a (001)-oriented rock-salt MgO/BeO superlattice (3/1 cation-layer stacking, stress-free) was studied in GGA-PBEsol (remark: not checked against measurements), where its ΔE vs. 0.75 rocksalt MgO + 0.25 wurtzite BeO equals 287.3 meV per formula unit.